reaction Ni(CH2CHCH2)(Cp)* → Ni(Cp)* + CH2CHCH2* on Ni/Si-terminated NiSi(111) precovered with 2.6 N(CH3)2 per nm², surface cell area 1.16 nm² by optB88-vdW//rev-vdW-DF2 (remark: the same calculation in rev-vdW-DF2 missed its lab check on clean surfaces' barriers; the layer rearranges into a higher form than its reference, and a lower one may exist; the barrier may be too high, as the path starts above the reactants' lowest state) → reaction barrier measured from the adsorbed reactant 0.86 eV
reaction Ru(tmm)(CO)3* → Ru(tmm)(CO)2* + CO* on Al-terminated RuAl(100) precovered with 16.1 H per nm², 1.61 nm² cell, tmm: trimethylenemethane by optB88-vdW//rev-vdW-DF2 (remark: the same calculation in rev-vdW-DF2 missed its lab check on clean surfaces' barriers) → reaction barrier measured from the adsorbed reactant 0.15 eV, TS energy vs. gas-phase reactant -2.03 eV, difference in gas-referenced transition-state energy between the covered and clean surfaces (covered − clean) -0.78 eV